Crystal & Space group & Theory & rms atomic displacement of chromium per Cartesian direction at 0 K [Å] & rms atomic displacement of aluminum per Cartesian direction at 0 K [Å] & rms atomic displacement of carbon per Cartesian direction at 0 K [Å] \\
\hline
Cr2AlC & R-3m & r²SCAN & 0.038 & 0.053 & 0.051 \\